Simulation summary

Formula & Space group & Case & Method & Average phonon linewidth-to-frequency ratio at 400 K from the Boltzmann transport equation with r2SCAN+U [%] & Wave-like tunneling fraction of the lattice thermal conductivity at 400 K from the Boltzmann transport equation with r2SCAN+U [%] \\
\hline
CuPdO2 & I4122 & temperature: 400 & Boltzmann equation in r²SCAN+U & 0.80 & 0.62 \\